DFT results

With RPBE//rev-vdW-DF2, we obtain for the reaction Ru(EtCp)2* + O* → Ru(EtCp)* + cyclo[C(CH2CH3)(O)CHCHCHCH]* on Ru(10-15) precovered with 5.9 O per nm² (supercell area of 1.69 nm²) (remark: the layer rearranges into a higher form than its reference, and a lower one may exist; the search may have missed a lower arrangement of the layer; only an estimate, as no saddle converged; the clean surface's cell may differ in width; the clean surface's value is doubtful) an energy of the transition state less that on the clean surface, both relative to the gas of 1.95 eV.